Computed values

Task: estimate the RPBE ΔSCF on r2SCAN+rVV10 geometries result for a surface Ta atom (bonded to 5 N, and to O of the adsorbate; level with the adsorbate-free surface's top heavy atom) beside intact adsorbed NO on bare cubic TaN(100), distorted (coverage 0.65 per nm²) (remark: its lab check passed, but had no case like this; the thin slab distorts; the surface is metastable, as it has a lower form; the slab is probably too thin, so it may be 0.4 eV off; a bond of the surface opens).
Answer: tantalum 4f7/2 core-electron binding energy shift (ΔCEBE) from the same level in the substrate 0.28 eV